Calculations on the reaction I* + H* → HI(g) (recombinative desorption) at the two atoms of one dimer (Ge-I and Ge-H) on otherwise chlorine-terminated Si(001)-2×1 surface (lateral cell size 2.36 nm²) with r2SCAN+rVV10 yield a TS bond length of the new I-H bond of 1.67 Å, a saddle-point distance R(Ge···H) of the bond broken in the reaction of 2.60 Å and a saddle-point distance R(Ge···I) of the bond broken in the reaction of 2.82 Å.